Computed values

r2SCAN run on InGaZnO4 (amorphous, low density, 5.24 g/cm³), Ga atom (bonded to 4 O at 1.80 to 1.89 Å) (the lower in coupling of 2 such), defect-free, quenched sample 2 (remark: such values missed their lab check; a learned potential made the glass; the sign means little, as η is near 1) finished: C_Q (e²qQ/h) of ⁷¹Ga = -17.5 MHz, EFG asymmetry parameter η = 0.93